Calculated properties

Within HSE06//r2SCAN+rVV10, the reaction H(g) → H(surface) on rearranged form of bare β-Si3N4(0001), after adsorbing 18.7 H per nm² (1.50 nm² cell) (remark: not checked against measurements; a rebuilt layer, which a real surface needn't reach; its edge-sharing tetrahedra may be unusually reactive) is found to have a coverage-averaged reaction energy, 0 → this coverage of -3.01 eV. the aqueous oxidation of the Si-H bond of Si(OSiH3)3-H (a cluster model of silicon's native oxide) by Br2 (3 further explicit waters, etchant at 1 mol/L, one-step oxidation) was studied in PBE0-D3(BJ)/SMD//B3LYP-D4 (remark: this method missed its lab check), where its effective activation Gibbs energy at 25 °C (maximum rise above the lowest preceding minimum, reactants included) equals 59.6 kJ/mol and its log10 of the per-bond transition state theory rate in s⁻¹ at 25 °C in 1 M etchant equals 2.3. Within DD-r2SCAN, substitutional Re on the Ga site (Re_Ga) in beta-Ga2O3 (on the Ga site with 6 O neighbours at a mean 2.00 Å, net spin 1 μB at charge +3 and 2 μB at charge +2) (remark: the carrier changes its orbital on the way; the host also self-traps holes; such barriers missed their lab check, and real ones can be far lower) is found to have a classical barrier for hole capture at charge state +2 (configuration-coordinate diagram) of 0.07 eV and a hole capture barrier from Marcus theory (initial charge state +2) of 0.05 eV. Within r²SCAN, substitutional Zr on the Mg site (Zr_Mg) in rock-salt MgO (net spin 1 μB at charge +1 and 2 μB at charge 0) (remark: such energies were too low in their lab check) is found to have a vertical absorption energy for exciting an electron from the defect at charge 0 to the conduction band of 1.81 eV and a vertical emission energy for radiative hole capture at charge state 0 of 3.88 eV. Within BEEF-vdW on rev-vdW-DF2 geometries, an ordered monolayer of the sulfonic acid C4H10O3S (R-SO3H → RSO3* + H*, R = butyl, H* on a surface anion) on clean AlN(10-10) (2.59 molecules per nm², 2 per cell) (remark: this kind of calculation missed its lab check; such changes were mostly too negative) is found to have a work function change upon coating (vacuum level shift, no band bending) of -0.29 eV. A Li substitutional (Li_C) in cubic diamond (C) (charge 0, spin 3/2, about C3v symmetry, nucleus: C with 4 C at 1.53 to 1.55 Å, 5.3 Å from the atom with the most spin, mean of 3 alike) was studied in HSE06, where its principal ¹³C hyperfine coupling constant of smallest magnitude equals 6.57 MHz, its intermediate-magnitude principal value of the ¹³C hyperfine tensor equals 6.67 MHz, its largest-magnitude principal component of the carbon-13 HFC tensor equals 11.5 MHz and its core-polarization contribution to the ¹³C isotropic hyperfine coupling constant equals -1.54 MHz. Within r2SCAN ΔSCF on r2SCAN+rVV10 geometries, a surface Ta atom (bonded to 5 O, and to N of the adsorbate; 3.7 Å below the adsorbate-free surface's top heavy atom) beside intact adsorbed pyridine on amorphous Ta2O5 surface with OH at an areal density of 4.7 nm⁻² (coverage 0.79 per nm²) (remark: its lab check passed, but had no case like this; one small patch, and a learned potential made the glass; the surface is metastable, as it has a lower form; its calibration, in a metal, may not carry over; less sure for a transition metal in a compound) is found to have a BE(Ta 4f7/2) relative to E_vac of the surface prior to adsorption (single-line experimental calibration) of 30.80 eV. The (100) surface plane of AsIn (F-43m) (18.3 Å slab, with a stepped cut in a cell of 6.11 × 6.11 Å, for the outermost In atom) was studied in r²SCAN (remark: the clean faces are a reconstruction, which may need heat to form; may depend on the slab's thickness), where its partial charge from Bader analysis equals 0.61 e and its d_min(In-As) equals 2.488 angstrom. Within HSE06, interstitial H at the interface between SiO2 and Si0.75Ge0.25(110) strained to the Si lattice (9.4 Å into the Si0.75Ge0.25 from interface 2, bonded to 1 Ge + 1 Si at charge +1, bonded to 1 Si at charge -1) (remark: one site in one model; this method missed its lab check) is found to have an isotropic part of the 73Ge hyperfine tensor at the atom with the largest spin, charge state 0 of -49.0 MHz. Vacancy-assisted diffusion of substitutional Sc on Zn sites in wurtzite OZn (P63mc) (path: the lowest for long-range travel within one plane, charge -1) was studied in r²SCAN (remark: a rival form or path lies close; not checked against measurements), where its diffusion barrier at -1.5% volume change under isotropic (hydrostatic) strain equals 1.271 eV, its diffusion barrier at +1.5% volume change under isotropic (hydrostatic) strain equals 1.184 eV, its migration barrier Em (ε_biaxial = -2%, (001) plane) equals 1.156 eV, its migration barrier Em (ε_biaxial = +2%, (001) plane) equals 1.271 eV, its lowest migration barrier over all orientations with uniaxial stress along [100] giving -1% strain equals 1.202 eV and its lowest migration barrier over all orientations with uniaxial stress along [100] giving +1% strain equals 1.229 eV. Within DD-PBE0 on HSE06 geometries, interstitial Pt (Pt_i) in 4H-CSi (4H polytype, charge -1, spin 1/2, about C1 symmetry, nucleus: Si with 4 C at 1.87 to 1.90 Å and 1 Si at 2.54 Å, 2.54 Å from the atom with the most spin) (remark: the isotropic part lacks core polarization) is found to have an isotropic HFCC of ²⁹Si of -32.7 MHz and a b(²⁹Si) (A∥ = a + 2b) of -0.67 MHz. Within r²SCAN, substitutional Y on the Hf site adjacent to interstitial H (Y_Hf–H_i) in HfO4Zr (Pc) (polar orthorhombic phase, Hf and Zr in alternate (001) planes, charge 0) is found to have a q_Bader(Hf) for one atom 4.1 Å from the defect center of 2.65 e, a q_Bader(O) for one atom 4.7 Å from the defect center of -1.34 e and a q_Bader(O) for one atom 4.9 Å from the defect center of -1.33 e.